First-principles data

ZrWC2 (P-6m2) by revPBE → volume 12 Å³/atom
yttrium orthotantalate (YTaO4) (P-4m2, tetragonal), 4 GPa by GGA-PBE → unit-cell parameter a 3.565 Å, unit-cell edge length c 5.369 Å, crystal density 8.125 g/cm³, average nearest-neighbor distance 2.098 Å, shortest bond length from Ta to its first coordination sphere 2.021 Å, longest center-to-vertex distance in the Ta coordination polyhedron 2.021 Å; vs lab value: YTaO4 (phase not stated) at ambient pressure: density = 7.5 g/cm³ (Nb-activated phosphor)
Cu2NiCo (P4mm, tetragonal) by EAM (force field) → G_Hill 64.01 GPa, Hill-averaged Young's modulus 166.2 GPa, stiffness matrix element C11 251.8 GPa, stiffness matrix element C12 53.35 GPa, stiffness matrix element C13 111.7 GPa, stiffness matrix element C33 177.4 GPa
GaAlAs2 (Cm), +1.5% uniaxial strain along [100] by CHGNet 0.3.0 (machine-learned potential) → energy relative to the unstrained structure 0.510 meV/atom, uniaxial tensile stress (negative in compression) 0.448 GPa
titanium orthosilicate (TiSiO4) (Cmmm, orthorhombic) by r²SCAN → mh* (harmonic average over directions) 1.760 m_e, G_Hill 161.1 GPa, Hill-averaged Young's modulus 402.8 GPa
HfBi2PbO6 (R3, rhombohedral), in the PbBi2TiO6 lattice by PW91 → mh* (harmonic average over directions) 0.802 m_e
Al3Ga3N5P (P3m1, trigonal), +0.5% uniaxial deformation along [1-100] by GGA-PBE → near-Fermi-level density of states (DOS, window half-width ≈ 0.4 eV) 0.053 states/eV per atom, energy relative to the unstrained structure 0.215 meV/atom, uniaxial tensile stress (negative in compression) 1.146 GPa
WTa3N4 (Imm2, orthorhombic), (010) in-plane biaxial strain of +2% by SevenNet-l3i5 (machine-learned potential) → volume 11 Å³/atom
Sn2Ni3Au2 (C2/m, monoclinic), +0.75% uniaxial deformation along [001] by GGA-PBE → near-Fermi-level density of states (DOS, window half-width ≈ 0.2 eV) 0.666 states/eV per atom, energy relative to the unstrained structure 0.165 meV/atom, uniaxial tensile stress (negative in compression) 0.484 GPa
ZnBaRb2F6 (P4/mmm, tetragonal) by GGA-PBEsol (remark: doubtful) → mh* (harmonic average over directions) 0.904 m_e
Al4Co6TiTa (Pmm2, orthorhombic), (001) in-plane biaxial strain of -1.5% by PET-OMat-S (machine-learned potential) → volume 12 Å³/atom
VAlBa2O6 (Pmm2, orthorhombic) by r²SCAN (remark: doubtful) → conduction-band effective mass 1.00 m_e
alpha-cristobalite-like carbon dioxide by GGA-PBEsol → unit-cell parameter a 4.029 Å, unit-cell edge length c 5.596 Å, crystal density 3.219 g/cm³, average nearest-neighbor distance 1.374 Å; vs lab value: CO2 (cubic, Pa-3): density = 1.56 g/cm³ (194 K)
Pt (Fm-3m) by r²SCAN → near-Fermi-level density of states (DOS, window half-width ≈ 0.2 eV) 1.700 states/eV per atom, mean Fermi speed 4.473 10⁵ m/s
CuNb2MoCo8 (P-4m2), on the lattice of TiNb2MoCo8 by rev-vdW-DF2 → near-Fermi-level density of states (DOS, window half-width ≈ 0.4 eV) 1.522 states/eV per atom, near-EF spin polarization -24.76 %, largest local spin magnetic moment μ_spin 0.820 μB
wurtzite mercury(II) telluride, in the CdTe lattice by vdW-DF-cx → calculated bandgap energy 0.0 eV; vs lab value: unstrained HgTe (F-43m): band gap = 0.0 eV (300 K)